DFT results

Calculations on MoF$_6$(ads) → MoF$_5$(ads) + F(ads) on Mo(110) at a F precoverage of 7.1 nm⁻² (A = 1.12 nm²) with harmonic transition-state theory on optB88-vdW//rev-vdW-DF2 (remark: the same calculation in rev-vdW-DF2 missed its lab check on clean surfaces' barriers; the layer rearranges into a higher form than its reference, and a lower one may exist; no saddle, as the path falls straight to the products; further bonds break past the saddle) yield a log10 of the reaction probability per collision from the gas (300 °C, if the layer doesn't block it) of 0.0.